formula, system, theory, remark, result
dried amorphous SiO2 surface exposing strained Si sites (free OH density 1.4 nm⁻²), "reaction O-H* + GeH4 → O-GeH3* + H2, lateral cell area: 1.45 nm²", HSE06-D3(BJ)//r2SCAN+rVV10, r2SCAN+rVV10 missed its lab check on barriers; one patch of a glass that a learned potential made; the slab has a lower form, transition-state energy relative to the adsorbed state 2.02 eV; energy of the transition state with respect to the separated reactants 1.62 eV
"(2×1) Si(100) with Cl on every dimer atom, one each", "etch step (*Ge)SiCl3 → *GeCl + SiCl2(g) (SiCl2 leaving; once the site has reacted with 2 Cl2; Ge in place of two of the site's Si neighbours), lateral cell area of 1.18 nm²", r2SCAN+rVV10, this method missed its lab check on barriers; includes the strain of a crowded layer, "energy barrier 1.30 eV; barrier for the reverse step, starting from the adsorbed products 0.25 eV; largest cumulative energy rise from any state to a later one on the reaction and desorption pathway 1.30 eV"